First-principles data

crystal & symmetry & case & method & formation energy [eV] \\
\hline
Ga₂Si₂O₇ & P2₁/c, no. 14 & V_O⁰, O-rich conditions & DFT (r2SCAN) & 5.0 \\